{"formula": "NH-terminated TiN(111) (a full NH monolayer on the sites of the next N layer)", "case": "reaction N-H* + Hf(NEtMe)4 → N-Hf(NEtMe)3* + HNEtMe (Hf(NEtMe)4 = tetrakis(ethylmethylamido)hafnium), 1.47 nm² cell, gas at 10 Pa", "xc": "transition-state theory on rev-vdW-DF2//r2SCAN+rVV10", "remark": "this method missed its lab check on sticking probabilities; from a constrained structure, not a true saddle; with estimated vibrations", "activation energy for reaction out of the adsorbed state from the Arrhenius equation at 250 °C [eV]": 1.18, "common logarithm of the forward reaction rate coefficient (per second, from the adsorbed state) at 250 °C": -2.6, "log10 γ (γ = reaction probability per collision) at 250 °C": -15.4}